Calculated properties

clean Si(001)-2×1 with −1.5% in-plane biaxial strain, reaction AsH3(g) → AsH2* + H* (dissociative adsorption) at the two atoms of one dimer (bare Si and bare Si), surface cell area 2.29 nm² / transition-state theory on r2SCAN+rVV10 (remark: this method missed its lab check on barriers) / base-10 logarithm of the per-site rate (s⁻¹, per free site) of barrier crossing from the gas at 1 Torr and 600 °C: 4.5 / base-10 logarithm of the per-site rate (s⁻¹, per free site) of barrier crossing from the gas at 1 Torr and 800 °C: 4.2 / base-10 logarithm of the per-site rate (s⁻¹, per free site) of barrier crossing from the gas at 1 Torr and 1000 °C: 4.0 / log10 of the rate coefficient in s⁻¹ for crossing the barrier out of the adsorbed state at 400 °C: 8.5 / log10 of the rate coefficient in s⁻¹ for crossing the barrier out of the adsorbed state at 600 °C: 9.5 / log10 of the rate coefficient in s⁻¹ for crossing the barrier out of the adsorbed state at 800 °C: 10.1
single-silanol-terminated (101) surface of α-cristobalite SiO2 with a hydroxyl density of 4.9 nm⁻², etch step (*O)3SiH + H2O(g) → (*O)3Si(OH) + H2(g) (H2O replacing H), 1.63 nm² supercell / transition-state theory on RPBE//r2SCAN+rVV10 (remark: r2SCAN+rVV10 missed its lab check on barriers) / log10 reaction rate (s⁻¹ per free site, from gas, 1 Torr, 25 °C): -25.0 / log10 reaction rate (s⁻¹ per free site, from gas, 1 Torr, 250 °C): -13.5 / log10 reaction rate (s⁻¹ per free site, from gas, 1 Torr, 600 °C): -7.3 / common logarithm of the rate coefficient in s⁻¹ for crossing the barrier from the adsorbed state at 25 °C: -19.8 / common logarithm of the rate coefficient in s⁻¹ for crossing the barrier from the adsorbed state at 250 °C: -6.0 / common logarithm of the rate coefficient in s⁻¹ for crossing the barrier from the adsorbed state at 600 °C: 1.3